First-principles data

[r²SCAN+rVV10] BaIn2Ge2As2 (R3m): volume = 28 Å³ per atom
[optB86b-vdW] monoclinic Cu₂GeSb₂S₆ (Cm): volume = 24 Å³ per atom